First-principles data

Formula & Symmetry & Theory & m$_{h}$* (harmonic average over directions) [mₑ] \\
\hline
Cd3Be2SSe4 & R3m & DFT-PBEsol & 0.332 \\